{"compound": "Al2Ga2As3Sb", "space_group": "C2", "method": "rev-vdW-DF2", "ΔEf [eV atom⁻¹]": -0.34}
{"compound": "BaMg4Ga2Pb", "space_group": "P4/mmm", "method": "vdW-DF3-opt1", "ΔEf [eV atom⁻¹]": -0.29}
{"compound": "HfTaB4 (hafnium tantalum boride)", "space_group": "P6/mmm", "method": "PBEsol", "ΔEf [eV atom⁻¹]": -0.91}
{"compound": "Rh-Al compound Rh3Al5", "space_group": "Fmm2", "method": "LAK", "remark": "doubtful: it includes the strain energy of another functional's geometry", "ΔEf [eV atom⁻¹]": -0.72}